Calculated properties

* VZrCN (space group R3m, rhombohedral): GGA-PBEsol DOS within ~0.2 eV of EF 0.439 states/eV per atom, ⟨vF⟩ 4.089 10⁵ m/s
* Zr6MnSn2 (space group P-62m): r²SCAN DOS within ~0.2 eV of EF 1.038 states/eV per atom
* WCu2Zn intermetallic (space group P4/mmm, tetragonal): PBEsol+SOC DOS within ~0.2 eV of EF 0.341 states/eV per atom
* NiAgPd2Au2 intermetallic (space group P3m1, trigonal): r²SCAN DOS within ~0.2 eV of EF 0.539 states/eV per atom, largest atomic spin magnetic moment 0.906 μ_B